Calculated properties

With r2SCAN+rVV10 on r2SCAN geometries, we obtain for (111) cleavage through a layer of substitutional Pd on Cu sites in Cu (space group Fm-3m) (Γ_Pd = 4.52 nm⁻² (1 per 4 primitive 2D cells), cell charge q = 0, cleaved between atomic planes spaced by 2.06 Å) (remark: the same calculation in r2SCAN missed its lab check) a change in relaxed work of separation per Pd atom (bulk-to-surface segregation energy, negative if embrittling) of -0.12 eV and a relative change in relaxed work of separation with respect to the pure crystal of -2.3 %.